formula & case & functional & remark & shortest nonbonded distance from adsorbate Ga to surface H [Å] \\
\hline
GaMe3 adsorbed on θ-TaN(0001), with a full layer of NH in the places of the next N & coverage 1.12 per nm², intact & r2SCAN+rVV10 & an idealized termination & 2.68 \\